Computed values

Within r2SCAN + Boltzmann transport with a constant mean free path, Pd2In3 (space group P-3m1) (r2SCAN structure) (remark: this method missed its lab check) is found to have an initial slope dρ_H/dB of the ordinary Hall resistivity for B ∥ a at 295 K (negative if electron-like) of 2.27 ×10⁻¹⁰ m³/C, a 295 K low-field ordinary Hall coefficient (B along c, electrons negative, holes positive) of 2.77 ×10⁻¹⁰ m³/C and an ordinary R_H at 295 K (low-field limit, directional average, negative if electron-like) of 2.44 ×10⁻¹⁰ m³/C.
The reaction O-Hf(NMe2)3* → O-Hf(NMe2)(NMeCH2)* + HNMe2 (hydrogen transfer between ligands; following O-H* + Hf(NMe2)4 → O-Hf(NMe2)3* + HNMe2; the grafted Hf is bonded to two O of the surface) on m-HfO2(-111) surface with mixed hydroxylation, 2.3 bridging and 2.3 terminal OH per nm² (in-plane supercell area 1.31 nm²) was studied in transition-state theory on RPBE//r2SCAN+rVV10 (remark: not checked against measurements; the products lie above the transition state), where its log10 of the rate constant in s⁻¹ at 100 °C equals -6.8, its log10 of the rate constant in s⁻¹ at 200 °C equals -2.7, its log10 of the rate constant in s⁻¹ at 300 °C equals 0.0 and its log10 of the rate constant in s⁻¹ at 400 °C equals 1.9.
Within ωB97M-V/C-PCM//B3LYP-D4, the aqueous cleavage of the Si-N bond of Si(OH)3-N(SiH3)2 (a cluster model of silicon nitride) by water (helped by H2SO4) (3 further explicit waters, etchant at 1 mol/L, its parts already together, associative path) (remark: this method missed its lab check) is found to have a Gibbs energy ΔG of the post-reactive complex relative to the reactants at infinite separation (25 °C) of 0.5 kJ/mol.
ZrO2 (polar orthorhombic, Pca2_1) co-doped with Y on 6.25% and Ti on 3.12% of cation sites, with charge-compensating vacancies on 1.56% of the O sublattice (no applied stress, one quasirandom Zr29Y2TiO63 supercell, single-domain homogeneous reversal, Pbcm-mediated, O crossing from one side of the cation planes to the other) was studied in r2SCAN+rVV10, where its mean distance moved by the anions relative to the cations equals 0.721 Å and its path-averaged effective charge of an anion equals -2.02 e.